Calculated properties

Q: What does GGA-PBEsol give for rhombohedral ordered Cd0.4Zn0.6S (R3m)?
A: The effective mass of electrons is 0.15 m0.

Task: estimate the GGA-PBE result for orthorhombic Ba4Ti2PtO10 (Cmce) (uniaxially strained by +3% along [010], zero transverse strain).
Answer: effective mass of electrons 1.39 m0

Q: What does GGA-PBEsol give for rhombohedral Na2Li2OSe (R-3m)?
A: The effective mass of electrons is 0.31 m0.

Task: estimate the vdW-DF2 result for tetragonal AlTaO4 (I-4m2) (remark: doubtful).
Answer: effective mass of electrons 0.58 m0

Q: What does GLLB-SC give for scheelite ZrGeO4?
A: The effective mass of electrons is 0.86 m0.

Q: What does GGA-PBE give for cubic RbSrLaMoO6 (F-43m)?
A: The effective mass of electrons is 0.74 m0.

Q: What does GGA-PBE give for orthorhombic MgNiF4 (Cmmm)?
A: The effective mass of electrons is 2.12 m0.

Task: estimate the GGA-PBEsol result for defect chalcopyrite ZnGa2Se4 ((001) in-plane biaxial strain of -1%).
Answer: effective mass of electrons 0.13 m0